Calculations on the reaction Ir(MeCp)(chd)* → Ir(cyclo[C(CH2)CHCHCHCH])(chd)* + H* on Ir(111) precovered with 1.2 (MeCp) per nm² (1.61 nm² cell, chd: 1,3-cyclohexadiene) with optB88-vdW//rev-vdW-DF2 (remark: the same calculation in rev-vdW-DF2 missed its lab check on clean surfaces' barriers) yield an activation barrier from the adsorbed reactant of 0.93 eV.

With rev-vdW-DF2, we obtain for CH2C(O)CHC(CH2)O(ads) → CH2C(CH)O(ads) + CH2CO(ads) on Ni(111) (remark: this method missed its lab check) an activation barrier from the adsorbed reactant of 1.13 eV.

Calculations on *MoI2 → *MoI + *I on t-MoSi2(112) (tetragonal phase, Si-terminated) with RPBE//rev-vdW-DF2 yield an activation barrier from the adsorbed reactant of 0.32 eV.

With optB88-vdW//rev-vdW-DF2, we obtain for the bond scission of adsorbed CH3CH2C(O)CHCHCHCH that gives CH3CH2C(O)CHCHCHC* and H* on ruthenium (0001) (remark: the same calculation in rev-vdW-DF2 missed its lab check) an activation barrier from the adsorbed reactant of 0.36 eV.

With RPBE//rev-vdW-DF2, we obtain for the reaction Al(EtCp)I* → AlI* + (EtCp)* on Al/Co-terminated CoAl(110) an activation barrier from the adsorbed reactant of 0.33 eV.

With r²SCAN+rVV10//rev-vdW-DF2, we obtain for the surface reaction cyclo[CCHCH(O)CHCHCH](ads) → cyclo[CCCH(O)CHCHCH](ads) + H(ads) on Mo(321) (remark: the same calculation in rev-vdW-DF2 missed its lab check) an activation barrier from the adsorbed reactant of 0.22 eV.

With optB88-vdW//rev-vdW-DF2, we obtain for the reaction AlF* → Al* + F* on Al-terminated Al3Ta(110) (remark: the same calculation in rev-vdW-DF2 missed its lab check) an activation barrier from the adsorbed reactant of 0.03 eV and an energy of the transition state relative to the gas-phase reactant of -1.16 eV.

Calculations on the reaction NH3* → NH2* + H* on Si-terminated C49-TiSi2(021) (axes a < c < b) with rev-vdW-DF2 (remark: this method missed its lab check) yield an activation barrier from the adsorbed reactant of 0.57 eV and an energy of the transition state relative to the gas-phase reactant of -0.19 eV.

Calculations on the reaction CF3C(O)2CHC(O)CF(O)O* → CF3C(O)2CHCO* + OCFO* on Cu(111) with rev-vdW-DF2 (remark: this method missed its lab check) yield an activation barrier from the adsorbed reactant of 0.54 eV.

Calculations on the reaction Ru(chd)* → Ru(cyclo[CH2CHCHCHCHCH])* + H* on Al-terminated RuAl(100) (chd: 1,3-cyclohexadiene) with rev-vdW-DF2 (remark: this method missed its lab check; the barrier may be too low, as DFT didn't follow the whole path) yield an activation barrier from the adsorbed reactant of 0.57 eV.

With RPBE//rev-vdW-DF2, we obtain for the surface reaction SiHF* → SiF* + H* on the Si-terminated MnP-type RhSi(011) surface (axes b < a < c) an activation barrier from the adsorbed reactant of 0.32 eV.

With RPBE//rev-vdW-DF2, we obtain for *CH3N(CH3)CH2CHN(CH2)CH3 → *CH3N(CH3)CH2CHN(CH2)CH2 + *H on NiSi2(111) (Si-terminated) (remark: the barrier may be too low, as DFT didn't follow the whole path) an activation barrier from the adsorbed reactant of 0.64 eV.

Calculations on the reaction SiCl3F* → SiCl2F* + Cl* on Co/Si-terminated CoSi(100) with optB88-vdW//rev-vdW-DF2 (remark: the same calculation in rev-vdW-DF2 missed its lab check; DFT didn't follow the whole path) yield an activation barrier from the adsorbed reactant of 0.36 eV and an energy of the transition state relative to the gas-phase reactant of -0.31 eV.

With rev-vdW-DF2, we obtain for *OSiO → *SiO + *O on Mo3Si(110) (Si-terminated) (remark: this method missed its lab check) an activation barrier from the adsorbed reactant of 0.95 eV.

With RPBE//rev-vdW-DF2, we obtain for Hf(HN(CH3)2)(NH)* → Hf(NH)* + HN(CH3)2* on HfN(100) (mixed Hf/N termination) (remark: the program warned about an electronic state) an activation barrier from the adsorbed reactant of 1.11 eV.

Calculations on CCHCHCCHC* dissociation into CCHCHC* and CHC* on I-precovered Rh(111) (3.0 I/nm²) (1.01 nm² cell) with r²SCAN+rVV10//rev-vdW-DF2 (remark: the same calculation in rev-vdW-DF2 missed its lab check on clean surfaces' barriers; the slab's lower magnetic state isn't used) yield an activation barrier from the adsorbed reactant of 1.53 eV, a reverse activation barrier from the separately adsorbed products of 1.62 eV and an energy of the transition state less that on the clean surface, both relative to the gas of 0.69 eV.

With optB88-vdW//rev-vdW-DF2, we obtain for the dissociation of adsorbed CH3CCH3 into adsorbed CH3CCH2 and H on the Ni/Si-terminated NiSi(111) surface (remark: the same calculation in rev-vdW-DF2 missed its lab check) an activation barrier from the adsorbed reactant of 0.91 eV.

With r²SCAN+rVV10//rev-vdW-DF2, we obtain for *SiHCl3 → *SiHCl2 + *Cl on TaSi2(10-12) (Si-terminated) (remark: the same calculation in rev-vdW-DF2 missed its lab check; a lower path, on which other bonds change too, may exist) an activation barrier from the adsorbed reactant of 0.54 eV and an energy of the transition state relative to the gas-phase reactant of 0.13 eV.

Calculations on Al(CH3CH(CH3)O)Cl_ads → Al(CH3CH(CH3)O)_ads + Cl_ads on Al3Ti(110) (Al termination) with RPBE//rev-vdW-DF2 yield an activation barrier from the adsorbed reactant of 0.95 eV.

With RPBE//rev-vdW-DF2, we obtain for cyclo[C(CHCH3)CHCHCHCH]* → cyclo[C(CCH3)CHCHCHCH]* + H* on the Si-terminated (111) surface of CoSi2 an activation barrier from the adsorbed reactant of 0.82 eV and an energy of the transition state relative to the gas-phase reactant of 0.59 eV.

Calculations on the surface reaction CH2CHCH* → CH2CHC* + H* on the Si-terminated PtSi(011) surface (axes b < a < c) with optB88-vdW//rev-vdW-DF2 (remark: the same calculation in rev-vdW-DF2 missed its lab check) yield an activation barrier from the adsorbed reactant of 2.27 eV.

With optB88-vdW//rev-vdW-DF2, we obtain for cyclo[C(CH2CH3)(SiH2)CHCHCHCH]* dissociation to (EtCp)* and SiH2* over Si-terminated IrSi(011) (indexed with b < a < c) (remark: the same calculation in rev-vdW-DF2 missed its lab check) an activation barrier from the adsorbed reactant of 1.04 eV.

With r²SCAN+rVV10//rev-vdW-DF2, we obtain for the reaction Ta((CH3)3CNH)(NH2)* → Ta((CH3)3CNH2)(NH)* on N-terminated ε-TaN(10-11) (remark: the same calculation in rev-vdW-DF2 missed its lab check) an activation barrier from the adsorbed reactant of 1.71 eV.

Calculations on the reaction Al(C2H5)Cl* → Al(C2H5)* + Cl* on Al/Ir-terminated IrAl(110) with RPBE//rev-vdW-DF2 yield an activation barrier from the adsorbed reactant of 0.22 eV.

With rev-vdW-DF2, we obtain for *SiHI2 → *SiI2 + *H on NbSi2(10-12) (Si-terminated) (remark: this method missed its lab check) an activation barrier from the adsorbed reactant of 0.21 eV.

With RPBE//rev-vdW-DF2, we obtain for *SiFI2 → *SiFI + *I on t-WSi2(112) (tetragonal phase, Si-terminated) (remark: the surface itself rearranges) an activation barrier from the adsorbed reactant of 0.03 eV.

Calculations on HN(CH3)2* → N(CH3)2* + H* on the Al-terminated θ-CuAl2(001) surface with optB88-vdW//rev-vdW-DF2 (remark: the same calculation in rev-vdW-DF2 missed its lab check) yield an activation barrier from the adsorbed reactant of 0.88 eV and an energy of the transition state relative to the gas-phase reactant of -0.36 eV.

Calculations on the bond scission of adsorbed WHO2Cl that gives WO2Cl* and H* on tungsten (110) with rev-vdW-DF2 (remark: this method missed its lab check) yield an activation barrier from the adsorbed reactant of 0.06 eV.